Calculated properties

Formula & Case & Method & Remark & Adsorption energy (negative if bound) [eV] \\
\hline
TiCl4 adsorbed on Ru(0001), with a quarter layer of O in hcp hollows (2×2) & coverage 0.99 per nm², intact & r2SCAN+rVV10 & not checked against measurements; partly dissociated, with a bond stretched by over 18%; at best metastable, as a reacted form is lower in r2SCAN+rVV10; a bond of the surface opens & -2.87 \\
InMe3 adsorbed on α-quartz SiO2(0001) with 9.7 geminal silanols per nm² & coverage 0.70 per nm², intact & rev-vdW-DF2//r2SCAN+rVV10 & the same calculation in r2SCAN+rVV10 missed its lab check & -0.57 \\